At the r²SCAN+D3(BJ) level, N substituting for O (site 1 of 3) in K2S2O5 (P21/m) (1 in 20) (remark: doubtful: it includes the strain energy of another functional's geometry) shows a substitutional energy of 4.34 eV.
At the hybrid DFT (HSE06) level, orthorhombic GePtSe (Pca2_1) shows a formation energy per atom of -0.69 eV/atom.
At the r²SCAN+SOC level, a Ga(Al) center (site 1 of 2) in tetragonal Al3Cu (I4/mmm) (substituted fraction x = 1/24) shows a substitutional energy of 0.10 eV.
At the DFT-LDA level, the (11-20) face of rhombohedral AuSbSn2 (R-3m) (film 4.2 angstroms in thickness) shows a workfunction of 4.61 eV.
At the MACE-MPA-0 (machine-learned potential) level, a Si(Bi) center in monoclinic AlBi2O6Sc (P2_1/c) (substituted fraction x = 1/8) shows a substitutional energy of -2.57 eV.
At the vdW-DF-cx level, a Pb(Ga) center in tetragonal GaInLi2Se4 (I-4) (substituted fraction x = 1/5) (remark: doubtful: it includes the strain energy of another functional's geometry) shows a substitutional energy of 1.52 eV.
At the PET-OMAD-S (machine-learned potential) level, cubic BiInMg (F-43m) shows a volume of 28.7 Å3/atom.
At the hybrid DFT (HSE06) level, rhombohedral Br6Hg2KNa (R-3) shows a computed minimum vertical band gap of 3.235 eV.
According to DFT (PBEsol), Sn substituting for Al (next to 6 Al, 1 Cu, 1 Pt and 4 W) in W4PtCuAl10 (Fmmm) (1 in 20) has a DOS within ~0.4 eV of EF of 0.316 states/eV per atom.
At the DFT (r2SCAN) level, trigonal Mg6PtRh2 (P-3m1) shows a lattice constant a of 4.512 angstrom and a lattice parameter c of 8.504 angstrom.
At the DFT (PBEsol) level, the (010) face of orthorhombic Cu2InPd3 (Cmmm) (film 6.2 angstroms in thickness) shows a workfunction of 4.75 eV.
At the rSCAN level, an O(N) center (site 4 of 4) in rhombohedral GaIn5N6 (R3) (substituted fraction x = 1/12) (remark: doubtful: it includes the strain energy of another functional's geometry) shows a substitutional energy of -2.15 eV.
According to hybrid DFT (HSE06), a Fe(Cu) center in monoclinic AgCu4 (C2/m) (substituted fraction x = 1/24) has a DOS within ~0.4 eV of EF of 0.226 states/eV per atom, a DOS spin polarization near EF of -7.10 %, a net spin magnetization integrated over the cell of 3.451 μ_B and a max. atomic spin moment ms of 3.468 μ_B.
According to HISS, triclinic AlMo4W (P-1) has a volume of 15.2 Å3/atom.
At the hybrid DFT (HSE06) level, the (100) surface of Nb4Au (C2/m) (6.7 Å film) shows a DOS within ~0.2 eV of EF of 1.110 states/eV per atom.
According to hybrid DFT (HSE06), a neutral Zn(Sc) center (4-fold site) in rhombohedral O4Sc2Zn (R3m) (28-atom cell, μi = μi(pure element)) (remark: doubtful: it includes the strain energy of another functional's geometry) has a defect formation energy of 7.57 eV.
At the DFT-LDA level, a neutral Pb vacancy (site 1 of 2) in PtNiPb2O6 (R3) (40-atom cell) (remark: not the ground state) shows a DOS within ~0.4 eV of EF of 0.421 states/eV per atom, a DOS spin polarization near EF of -25.25 %, a net spin magnetization integrated over the cell of 6.314 μ_B and a max. atomic spin moment ms of 1.255 μ_B.
According to MACE-MPA-0 (machine-learned potential), the (110) surface of Cs2KRhCl6 (Fm-3m) (11.2 Å film) has a surface energy γ of 0.22 J m-2.
According to vdW-DF3-opt1, a neutral Ru(Ti) center in cubic Ba2O6RuTi (Fm-3m) (40 atoms/cell) has a DOS within ~0.4 eV of EF of 0.608 states/eV per atom.
At the DFT-LDA level, Br substituting for Se in TaW3S6Se2 (Pmm2) (1 in 4) (remark: doubtful: it includes the strain energy of another functional's geometry) shows a substitutional energy of -0.63 eV.
At the hybrid DFT (HSE06) level, a neutral H(i) center in monoclinic N8Ti3Zr5 (P2/m) (32 atoms/cell) shows a DOS within ~0.4 eV of EF of 0.301 states/eV per atom.
According to DFT (r2SCAN), a (110) film of Fe4Ge (~9 Å thick, outermost Fe replaced by Mo) (remark: doubtful) has a DOS within ~0.2 eV of EF of 0.668 states/eV per atom, a DOS spin polarization near EF of 7.16 % and a max. atomic spin moment ms of 2.743 μ_B.
According to hybrid DFT (HSE06), a neutral Vac(O) center (site 2 of 4) in monoclinic CaNbO7Si2 (C2) (33 atoms/cell) has a DOS within ~0.4 eV of EF of 0.192 states/eV per atom.
At the DFT (r2SCAN) level, Te substituting for Cd in chalcopyrite CdSnAs2 (I-42d) (1 in 8) shows a computed HOMO-LUMO energy gap ΔEHL of 0.027 eV.